formula, space group, system, functional, remark, result
Nb3I8, R-3m, -, r²SCAN+rVV10//rev-vdW-DF2, not checked against measurements; open d shells are described poorly without a U, "formation free energy at 200 °C including harmonic vibrational contributions, with solid Nb and I2 gas at 1 bar as reference states -0.628 eV/atom; formation free energy at 300 °C including harmonic vibrational contributions, with solid Nb and I2 gas at 1 bar as reference states -0.565 eV/atom; formation free energy at 400 °C including harmonic vibrational contributions, with solid Nb and I2 gas at 1 bar as reference states -0.503 eV/atom"
germanium in place of an tantalum atom in amorphous Ta₃₆Si₁₄N₅₀, -, "mean across local environments, one per site", PBEsol on r²SCAN geometries, not checked against measurements; a learned potential made the glass; only 1 site gave a value, E_f of the substitutional defect relative to bulk Ge and bulk Ta 1.98 eV